DFT results

formula  symmetry  system  functional  remark  result
4H-SiC  -  B_{Si}-P_{Si} associate, 4H polytype, charge 0, on the Si site with 4 C at 1.89 to 1.90 Å and the Si site with 4 C at 1.88 to 1.89 Å, atom: B with 4 C at 1.74 to 1.84 Å, part of the defect  r2SCAN ΔSCF  such values missed their lab check, which had only other elements  B 1s core-level binding energy shift relative to substitutional B on the Si site in charge state -1 0.51 eV; B 1s BE shift due to initial-state effects, relative to the B-on-Si defect at q = -1 0.50 eV; final-state relaxation contribution to the B 1s BE shift (reference: B on the Si sublattice at charge -1) 0.01 eV
BN  F-43m  copper-on-boron substitution, charge -2, atom: B with 4 N at 1.48 to 1.59 Å, 2.6 Å from the defect  r2SCAN ΔSCF  such values missed their lab check, which had only other elements  B 1s core-level shift relative to the perfect crystal -1.50 eV; initial-state contribution to the B 1s core-level shift relative to the perfect crystal -1.49 eV; final-state term of the B 1s CLS (referenced to the defect-free bulk) -0.01 eV
a-SiO2 with OH coverage of 4.1 nm⁻²  -  B atom (in BH2; bonded to 2 H, and to O of the surface) of reacted BH3 (split into BH2 (on O) and H (on Si)), areal coverage of 0.69 per square nanometer  r2SCAN ΔSCF on r2SCAN+rVV10 geometries  not checked against measurements; one small patch, and a learned potential made the glass; the surface is metastable, as it has a lower form; other products may be lower  B 1s chemical shift referenced to the boron atom bonded to 3 H in the free BH3 molecule -0.52 eV; initial-state part of BE(B 1s) − BE(1s of B bonded to 3 H in BH3 gas) 1.22 eV; final-state term of ΔBE(B 1s) vs. gas-phase BH3 (reference B bonded to 3 H) -1.74 eV